hydroxylated monoclinic HfO2(-111), with 2.3 terminal OH and 2.3 bridging OH per nm², C atom (in C2H6In; bonded to 3 H and In; one of 2 alike) of the adsorbed product of the step O-H* + InMe3 → O-InMe2* + CH4, coverage 0.76 per nm²
functional: HSE06 ΔSCF on r2SCAN+rVV10 geometries
remark: its lab check passed, but had no case like this; the product may have lower forms
C 1s core ionization energy (relative to the vacuum level of the surface with no adsorbate, calibrated using one experimental peak): 288.91 eV

Ta4N3 [No. 139], bismuth atom occupying a tantalum lattice site, vacancy-ordered rock-salt structure, lowest-energy inequivalent site
functional: r2SCAN
remark: not checked against measurements; the ideal crystal is unstable in this method
Bi impurity formation energy, referenced to bulk Bi and bulk Ta: 5.76 eV

3C-SiC [F-43m], Fe on Si's site, net spin 3 μB at charge +1 and 4 μB at charge 0
functional: r2SCAN
remark: a lower electronic state was found; such energies were too low in their lab check
vertical emission energy for recombination of a conduction band electron with the defect in charge state +1: 0.91 eV
vertical photoionisation energy for electron release from charge state 0: 1.48 eV
vertical transition energy for radiative hole capture, initial charge state 0: 0.25 eV
vertical excitation energy from the VBM to the defect level, initial charge state +1: 0.81 eV

amorphous multicomponent oxide with In, Ga and Zn cations in a mole ratio of 1:1:4, O vacancy with one H 2.2 Å away (charge 0; as H on metal; the missing O was bonded to 4 Zn; the metals nearest to the vacant site are Zn at 1.5 Å, Zn at 2.3 Å, Zn at 2.9 Å, Zn at 3.1 Å and Zn at 3.2 Å)
functional: HSE06 on r2SCAN geometries
remark: not checked against measurements; a learned potential made the glass; it may ionize in a larger cell; this form is never the stable one in HSE06
In, Ga and H hyperfine-induced ESR width (SD of the full spectrum about its centre): 5.7 mT
rms EPR linewidth ΔB_rms (whole pattern, In, Ga and H hyperfine structure, top-contributing nucleus left out): 4.8 mT
participation ratio (PR) of the spin density as a fraction of a roughly 160-atom cell: 0.043

hydrogen-passivated germanium (001) surface with 2×1 periodicity, reaction SiCl4(g) + H* → SiCl3* + HCl(g) (exchange with a surface group; the two bonds swap partners) at a surface Sn atom next to Ge, 2.56 nm² surface cell
functional: HSE06-D3(BJ)//r2SCAN+rVV10
remark: not checked against measurements
energy change on going from the separated reactants to the separated products: 0.00 eV

Al–O cleavage of [Al(OH)3-OSi(OH)3]⁻(aq) by HF2⁻(aq) (Al silicate cluster model), explicit solvation by 3 further H2O, 1 mol dm⁻³ etchant, mechanism in which the metal first coordinates the new ligand
functional: ωB97M-V/C-PCM//B3LYP-D4
remark: this method missed its lab check; continuum solvation is poor at so high a charge; includes the metal's uptake of water; the metal may hold too few waters; forms with a further bridge, which can be much lower, were left out
relative Gibbs energy of the post-reaction complex (25 °C, separated reactants as zero): -11.8 kJ mol⁻¹

tungsten carbide (WC) [No. 187], interstitial zinc atom
functional: RPBE on r2SCAN geometries
remark: not checked against measurements
heat of solution of Zn from bulk zinc: 7.49 eV

AlN(0001), with three F for every four top Al atoms, surface Al atom (bonded to 3 N, and to O of the adsorbate; 1.8 Å below the adsorbate-free surface's top heavy atom; one of 2 alike) beside intact adsorbed MoO2Cl2, coverage 1.00 per nm²
functional: r2SCAN+rVV10
remark: the slab has an unscreened polarization field; a bond of the surface opens
shortest Al–N bond: 1.85 Å
maximum Al–N bond length: 1.89 Å
d(Al–O_ads): 1.88 Å